First-principles data

* Al2PAs in R3m, +1.5% uniaxial strain along [11-20]: GFN1-xTB (tight binding) strain energy per atom 1.305 meV per atom, stress along the uniaxial loading direction (positive for tension) 1.283 GPa
* Pb2Ir2O7 pyrochlore, under biaxial strain of +1% in the (111) plane: PET-OMat-S+D3(BJ) (machine-learned potential) average volume per atom 13 Å³ per atom
* SnSc2CaO6 in R-3: SevenNet-l3i5 (machine-learned potential) isotropic shear modulus μ (Hill approximation) 65.09 GPa, Hill-averaged Young's modulus 165.7 GPa, stiffness matrix element C11 238.8 GPa, stiffness matrix element C12 93.71 GPa, stiffness matrix element C13 59.95 GPa, stiffness matrix element C33 199.1 GPa
* SrCdS2O8 in Amm2, on the lattice of CaCdS2O8: GGA-PBEsol electron effective mass m* 0.52 m_e
* PdSeO3 (palladium selenite), atomically thin sheet: DFT-LDA E_vac − E_CBM 4.4 eV
* CoCuSi2As2 in R3m: GGA-PBEsol average volume per atom 15 Å³ per atom
* WTeO6 in P4/mmm: DFT-LDA average volume per atom 13 Å³ per atom
* Nb4AsP3 in Pmm2, +0.75% uniaxial strain along [010]: GGA-PBEsol calculated energy gap 0.0 eV